Simulation summary

compound, symmetry, case, method, remark, result
tetragonal polymorph of ZrO2 (P42/nmc) with 12.5% of its cation sites taken by La and 6.25% by Mo, -, "unstressed, disorder represented by a single Zr26La4Mo2O64 quasirandom cell", PBEsol, "not checked against measurements; the tetragonal cell is distorted, and is tetragonal only on average", theoretical band gap (counting any defect levels) 2.23 eV
hafnium(III) nitride, Fm-3m, K_Hf, PBEsol on r2SCAN geometries, not checked against measurements, solution energy (against bulk K and bulk Hf) 4.21 eV
amorphous In-Ga-Zn oxide (In:Ga:Zn = 5:1:6), -, "In atom (bonded to 5 O; 3.73 Å from the defect) at an O vacancy holding two H (charge +2; as one H on metal and a hydroxyl; the missing O was bonded to 4 Zn; nearest metals Zn at 1.9 Å, Zn at 1.9 Å, Zn at 2.0 Å, Zn at 2.0 Å and Ga at 3.6 Å)", LAK on r2SCAN geometries, "such values missed their lab check, which had only other elements; a learned potential made the glass", quadrupole coupling C_Q of ¹¹⁵In -255 MHz
zinc-blende InP, F-43m, "Si on In's site next to a vacancy of P, charge 0, Cs symmetry, local vibrational mode: the 6th highest of 6, in a phonon gap", r²SCAN, -, "share of the mode's kinetic energy (on the defect's Si) 0.29; share of the mode's kinetic energy (on a P 2.36 Å from the defect's Si, the higher in share of 2 such) 0.10; share of the mode's kinetic energy (on a P 2.36 Å from the defect's Si, the lower in share of 2 such) 0.10; share of the mode's kinetic energy (on a nearby In, the highest in share of 3 such) 0.07; share of the mode's kinetic energy (on a nearby In, the 2nd highest in share of 3 such) 0.07; share of the mode's kinetic energy (on a nearby In, the 3rd highest in share of 3 such) 0.06"